SrAg$_2$Te$_2$(11$\bar{2}$0) slab (No. 164), d$_{slab}$ = 6.9 Å; HSE06; calculated minimum vertical band gap 1.962 eV